Formula; Space group; Method; K0 [GPa]
bismuth indate; R3c; PET-OMAD-S (machine-learned potential); 99
nickel aluminum boride (Ni₈Al₃B); P422; DFT (PBEsol); 167